{"compound": "Co4 Nb1 Ta1", "space_group": "P-6m2", "system": "+2% biaxial strain parallel to (0001)", "method": "DFT (PBEsol)", "theoretical band gap [eV]": 0.00}